r2SCAN+rVV10 run on Sr2Ge2SeS3 (P21, monoclinic) finished: V/N = 24 Å3/atom
r²SCAN run on silicon disulfide (R3, rhombohedral) finished: formation energy = -0.7 eV atom⁻¹; vs expt.: SiS2 (Ibam): formation enthalpy -0.8658 eV/atom (298 K)
r²SCAN run on GeSiO4 (I-4, tetragonal) finished: V/N = 15 Å3/atom
r²SCAN run on B2 YCd (Pm-3m, cubic) finished: theoretical density = 6.40 g/cc, energy relative to the most stable decomposition products = -63 meV/atom, cohesion energy = 2.99 eV atom⁻¹, density of states at the Fermi level = 0.82 per eV per atom